DFT results

Crystal, Space group, Method, Formation energy from the elements [eV per atom]
ZnAgPt2, #123, PET-OMat-S (machine-learned potential), -0.30